An ordered alloy with Si on 1 of 8 In sites in InP (indium(III) phosphide) in No. 216 (neutral In7SiP8 supercell, space group F-43m, (111)[11-2] shear, all other stress components relaxed) was studied in r2SCAN, where its strain normal to the plane (at 38.5% shear strain) equals -2.3 % and its strain normal to the plane (at 39.4% shear strain) equals -2.4 %.
Within PBEsol, cubic Fe (iron) in No. 229 (under (112)[11-1] shear, all other stress components relaxed) (remark: past the first instability in PBEsol) is found to have a strain normal to the plane (at 24.5% shear strain) of 2.2 %, a strain normal to the plane (at 28% shear strain) of 2.5 %, a strain normal to the plane (at 31.5% shear strain) of 2.8 %, a strain normal to the plane (at 35% shear strain) of 2.9 % and a strain normal to the plane (at 38.5% shear strain) of 1.9 %.
Within r2SCAN, CuZn in Pm-3m (in shear on (112) along [-1-11], other stresses relaxed) is found to have a strain normal to the plane (at 1.4% shear strain) of 0.4 %, a strain normal to the plane (at 3.5% shear strain) of 1.1 %, a strain normal to the plane (at 4.4% shear strain) of 1.3 %, a strain normal to the plane (at 5.2% shear strain) of 1.6 %, a strain normal to the plane (at 5.7% shear strain) of 1.7 % and a strain normal to the plane (at 6.1% shear strain) of 1.8 %.
Mo5Si3 in I4/mcm (W5Si3-type structure, in shear on (110) along [001], other stresses relaxed) was studied in r2SCAN, where its strain normal to the plane (at 21% shear strain) equals 2.5 %, its strain normal to the plane (at 24.5% shear strain) equals 3.6 %, its strain normal to the plane (at 26.3% shear strain) equals 4.2 %, its strain normal to the plane (at 28% shear strain) equals 4.8 % and its strain normal to the plane (at 28.9% shear strain) equals 5.3 %.
Within r2SCAN, cubic NbN (niobium mononitride) in No. 225 (stretched equally in all directions within (110), thickness unconstrained) (remark: in r2SCAN the structure is unstable, or nearly so, even before it's strained) is found to have a strain normal to the plane (at 8% biaxial strain) of -7.3 %, a strain normal to the plane (at 10% biaxial strain) of -9.1 %, a strain normal to the plane (at 12% biaxial strain) of -10.3 %, a strain normal to the plane (at 14% biaxial strain) of -11.1 %, a strain normal to the plane (at 16% biaxial strain) of -11.7 % and a strain normal to the plane (at 18% biaxial strain) of -12.2 %.
Within r2SCAN, cubic W (tungsten) in No. 223 (A15, [110](001) shear, all other σij = 0) is found to have a strain normal to the plane (at 1.4% shear strain) of 0.0 %, a strain normal to the plane (at 3.5% shear strain) of 0.0 %, a strain normal to the plane (at 7% shear strain) of 0.1 %, a strain normal to the plane (at 10.5% shear strain) of 0.2 %, a strain normal to the plane (at 14% shear strain) of 0.4 % and a strain normal to the plane (at 17.5% shear strain) of 0.6 %.
Within r2SCAN, GaSb in F-43m (in shear on (111) along [-1-12], other stresses relaxed) is found to have a strain normal to the plane (at 1.4% shear strain) of 0.0 %, a strain normal to the plane (at 3.5% shear strain) of 0.0 %, a strain normal to the plane (at 7% shear strain) of 0.2 %, a strain normal to the plane (at 10.5% shear strain) of 0.4 %, a strain normal to the plane (at 14% shear strain) of 0.8 % and a strain normal to the plane (at 17.5% shear strain) of 1.2 %.